Task: estimate the r2SCAN meta-GGA result for BaSrSn4O6 (Amm2).
Answer: cell volume per atom 19.8 Å³ per atom

Q: What does DFT (PBEsol) give for ordered Mo0.5W0.5TlO4 (Immm)?
A: The cell volume per atom is 13.2 Å³ per atom.

Task: estimate the DFT (PBEsol) result for CsLu2Br7 (Cmmm).
Answer: cell volume per atom 33.7 Å³ per atom

Q: What does DFT (PBEsol) give for PdNi2Au3Sn6 (P-3m1)?
A: The cell volume per atom is 19.8 Å³ per atom.